Q: What does DFT-PBEsol give for Nb substituting for W in WVO4 [P-421m] (25% Nb) (remark: doubtful: the cells may be in different spin or electronic states, so their differences needn't come from the stated change)?
A: The total magnetization of the cell is 3.591 Bohr magnetons.

Task: estimate the DFT (LDA) result for Se substituting for Cu in stannite Cu2ZnGeS4 [I-42m, #121] (on 1 of 8 sublattice sites) (remark: doubtful).
Answer: total magnetization of the cell 0.326 Bohr magnetons and maximum local spin moment 0.096 Bohr magnetons

Q: What does BEEF-vdW give for a neutral Sr antisite on the La site in SrLa2Ni9 [R-3m, #166] (36 atoms/cell) (remark: doubtful)?
A: The total magnetization of the cell is 3.534 Bohr magnetons.

Q: What does DFT-PBEsol give for a neutral Zn vacancy (site 1 of 2) in Mg3Zn4O7 [C2/m] (42-atom cell) (remark: doubtful: the moment doesn't fit the electron count, so bands are partly filled on this k-mesh)?
A: The total magnetization of the cell is 1.619 Bohr magnetons and the maximum local spin moment is 0.130 Bohr magnetons.

Task: estimate the DFT-PBEsol result for a neutral vacancy on the Sc sublattice (site 3 of 3) in Mg2Sc3GaO8 [Cm, #8] (28 atoms/cell).
Answer: total magnetization of the cell 3 Bohr magnetons and maximum local spin moment 0.583 Bohr magnetons

Q: What does DFT-HSE06 give for Bi substituting for Ge (4-fold site) in ordered Sn0.5GeSi1.5N4 [R3m, #160] (on 1 of 4 sublattice sites) (remark: doubtful)?
A: The total magnetization of the cell is 0.500 Bohr magnetons and the maximum local spin moment is 0.140 Bohr magnetons.

Task: estimate the GAM result for a neutral vacancy on the Sn sublattice (4-fold site) in ordered SnGe0.5Si1.5N4 [R3m, #160] (28 atoms/cell) (remark: doubtful: the moment doesn't fit the electron count, so bands are partly filled on this k-mesh).
Answer: total magnetization of the cell 2.869 Bohr magnetons and maximum local spin moment 0.550 Bohr magnetons

Task: estimate the DFT-r2SCAN result for a neutral Ga vacancy (site 4 of 4) in In2Ga4P5Sb [Cm] (36-atom cell) (remark: doubtful: the moment doesn't fit the electron count, so bands are partly filled on this k-mesh).
Answer: total magnetization of the cell 0.768 Bohr magnetons and maximum local spin moment 0.109 Bohr magnetons

Task: estimate the TASK result for Au substituting for Ti in cubic SrTiO3 (12.5% Au-doped) (remark: doubtful).
Answer: total magnetization of the cell 0.407 Bohr magnetons and maximum local spin moment 0.197 Bohr magnetons

Q: What does DFT-PBEsol give for Ag substituting for Mn in β-Mn3Al9Si (on 1 of 6 sublattice sites) (remark: doubtful: the moment doesn't fit the electron count, so bands are partly filled on this k-mesh)?
A: The total magnetization of the cell is 3.405 Bohr magnetons and the maximum local spin moment is 0.873 Bohr magnetons.

Q: What does DFT-PBEsol give for La substituting for Ca in Ca2TeF2 [I4/mmm, #139] (on 1 of 10 sublattice sites)?
A: The total magnetization of the cell is 1 Bohr magnetons and the maximum local spin moment is 0.167 Bohr magnetons.

Task: estimate the mBJ result for a neutral vacancy on the F sublattice in durangite (NaAlAsO4F) (32 atoms/cell).
Answer: total magnetization of the cell 1 Bohr magnetons and maximum local spin moment 0.053 Bohr magnetons